Simulation summary

ordered Ga0.5Al0.5Sb [I-42d]
functional: GGA-PBEsol
remark: doubtful
mean electron effective mass: 0.05 electron masses

SnThK2Se2S2 [P2/m]
functional: WC
mean electron effective mass: 0.79 electron masses